1. Hf(NEtMe)4 adsorbed on bare α-quartz SiO2(0001), closed by siloxane bridges, adsorbed without dissociation, 0.70/nm²: r2SCAN+rVV10 shortest nonbonded H···O distance between adsorbate H and surface O 2.60 Å, largest change in Hf–N bond distance upon adsorption -0.019 Å, largest change in C–H bond distance upon adsorption 0.011 Å